DFT results

HISS gives trigonal AlGa₂P₃Ge₃S₃ (No. 157) (remark: doubtful: it includes the strain energy of another functional's geometry) a mixing enthalpy with respect to P3m1 AlPGeS and P3m1 GaPGeS of -2.300 meV atom⁻¹.
PBEsol gives Ni2AuIn2 (P3m1) a ρλ figure of merit for basal-plane transport of 8.461 10⁻¹⁶ Ω m², a c-axis resistivity–mean free path product of 17.08 10⁻¹⁶ Ω m², a Poisson's ratio (Voigt–Reuss–Hill average) of 0.347, a polycrystalline P-wave velocity of 4.134 km/s, an aggregate shear-wave velocity VS of 2.001 km/s and a ΘD (elastic) of 262.5 K.
r2SCAN predicts that trigonal RbNaTeCl₆ (No. 149) (remark: doubtful: two programs disagree under PBEsol) has a hole effective mass mh* harmonically averaged over directions of 5.339 m_0.
LDA gives monoclinic CaSnI₄ (No. 12) a hole effective mass mh* harmonically averaged over directions of 0.641 m_0, a shear modulus (VRH average) of 8.82 GPa, a modulus of elasticity (Hill average) of 22.57 GPa and a Poisson's ratio (Voigt–Reuss–Hill average) of 0.279.
r2SCAN gives trigonal Sc₂InGa₃N₆ (No. 164) a volume of 10.6 Å³/atom.
optB88-vdW predicts that tetragonal ZrTe (No. 129) ((001) in-plane biaxial strain of -2.4%) (remark: doubtful) has a strain energy Es of 18.63 meV atom⁻¹.
BEEF-vdW predicts that hexagonal Ti₂Se (No. 194) has a density of states within about 0.2 eV of the Fermi energy of 0.686 states/eV per atom.
HSEsol gives triclinic Pd₂In (No. 2) a calculated E_gap of 0.00 eV.
PBEsol predicts that trigonal CaSn₂Te₃ (No. 164) has a ΘD (elastic) of 222.7 K.
HSE06 gives monoclinic TlNbOBr₄ (No. 5) (under +5.4% shear between [010] and [100]) a calculated minimum direct band gap of 2.098 eV.
N12-SX predicts that cubic In₃Pb (No. 221) (remark: doubtful) has a density of states within about 0.2 eV of the Fermi energy of 0.313 states/eV per atom and a Fermi velocity averaged over the Fermi surface of 13.61 10⁵ m/s.
LDA predicts that tetragonal AuAlS₂ (No. 140) has a density of states within about 0.2 eV of the Fermi energy of 0.187 states/eV per atom.
PBEsol predicts that cubic ScTiFe₄ (No. 216) (remark: doubtful) has a magnetization M of 0.89 μB/atom.
WC predicts that tetragonal SnSi₅ (No. 119) has a frequency of the lowest Γ-point optical mode (negative values denote imaginary frequencies) of 80.19 cm-1.
HSE06 predicts that monoclinic ZrTi₂Pt₃GeSi₂ (No. 8) has a calculated E_gap of 1.74 eV.
TM predicts that trigonal YAl₂S₃ (No. 164) has a density of states within about 0.2 eV of the Fermi energy of 0.327 states/eV per atom.
HSE06 predicts that hexagonal Cr₂CSn (No. 194) (remark: doubtful) has a volume of 14.3 Å³/atom.
LDA predicts that monoclinic BaSbAs (No. 11) (remark: doubtful) has a density of states within about 0.2 eV of the Fermi energy of 0.339 states/eV per atom.
ωB97X predicts that trigonal ordered In₀.₅Al₀.₅N (No. 156) (at 2.5 gigapascals) has a calculated minimum direct band gap of 7.056 eV. Experimentally, In0.5Al0.5N (alloy, wurtzite, P63mc) has an optical gap of 2.56 eV (film, sputtered on sapphire, degenerate n-type 10^20-10^21 cm-3, Burstein-Moss shifted).
PBEsol predicts that orthorhombic TiPt (No. 63) has a formation enthalpy of -0.92 eV atom⁻¹.
PBEsol0+SOC gives trigonal Mg₃Cd₃Se₅Te (No. 156) a calculated minimum direct band gap of 1.665 eV.
PET-MAD-S 1.6 (machine-learned potential) predicts that tetragonal Pb₄SSe₂Te (No. 123) ((001)-plane biaxial strain: +1%, cell clamped out of plane) has a strain energy Es of 2.234 meV atom⁻¹ and a direction-averaged in-plane stress σip (positive for tension) of 1.147 GPa.
HISS gives triclinic Cd₅STe₂Se₂ (No. 1) a calculated E_gap of 1.88 eV.
GAM gives trigonal TiW₃S₅Te₃ (No. 156) (remark: doubtful: it includes the strain energy of another functional's geometry) a formation enthalpy of -0.19 eV atom⁻¹.